Simulation summary

According to PW91, Rh (Fm-3m) has a density of states within about 0.2 eV of the Fermi level of 1.361 states/eV per atom and a mean Fermi velocity of 5.895 10⁵ m/s.

At the DFT (PBEsol) level, orthorhombic ordered Ge0.5Si0.5O2 (Cmmm, orthorhombic) ((100)-plane biaxial strain: +2%, cell clamped out of plane) (remark: without LO-TO splitting) shows a highest zone-center phonon of 827 cm⁻¹.

As measured, SiC (3C, F-43m) has a formation enthalpy of -62.7 kJ/mol (298 K). According to r²SCAN+D3(BJ), 24R-SiC (R3m) (remark: doubtful: it includes the strain energy of another functional's geometry) has a formation energy of -0.38 eV per atom.

At the SevenNet-0 (machine-learned potential) level, orthorhombic potassium tetrafluoroargentate(II) (K2AgF4) (Cmmm, orthorhombic) shows a lowest optical phonon at the zone centre (negative if imaginary) of -137.8 cm⁻¹.

At the GFN1-xTB (tight binding) level, rhombohedral ordered Si2.5Sn0.5C2 (R3m, rhombohedral) (under an applied pressure of 5 GPa) shows a density of states within about 0.2 eV of the Fermi level of 0.329 states/eV per atom.

According to DFT (r2SCAN), MgCdAl4O8 (F-43m) has a shear modulus (Hill average) of 87.27 GPa, a Young's modulus (Hill average) of 228.8 GPa, an elastic constant C11 of 269.2 GPa, an elastic constant C12 of 168.2 GPa and an elastic constant C44 of 125.9 GPa.

According to DFT (r2SCAN), triclinic IrCu (P-1, triclinic) has a formation energy of 0.44 eV per atom.

At the DFT (r2SCAN) level, rhombohedral Ta5W2C7 (R-3m, rhombohedral) ((0001) biaxial strain, ε = +2.25%) shows a lattice constant a of 3.207 Å, a lattice constant c of 52.79 Å, a density of 14.37 g/cm³, a mean distance to the nearest neighbour of 2.226 Å, a shortest distance from W to its first shell of neighbours of 2.185 Å and a longest distance from W to its first shell of neighbours of 2.243 Å.